Rb5AuO2Po [P4/mmm], neutral O vacancy, 36-atom cell by PBEsol -> computed widest gap near the Fermi level 0.615 eV, computed gap between filled and empty levels 0.615 eV
TlZnCl3 [Cc], neutral Cl vacancy (site 2 of 3), 30-atom cell by DD-PBE0 (remark: doubtful) -> computed widest gap near the Fermi level 2.839 eV
MgAg2InF7 [Imma] by HSE06 -> computed widest gap near the Fermi level 3.399 eV, computed gap between filled and empty levels 3.399 eV
KAgOsCl6 [P312], I substituting for Cl, 1 in 18 by PBEsol -> computed widest gap near the Fermi level 1.632 eV, computed gap between filled and empty levels 0.048 eV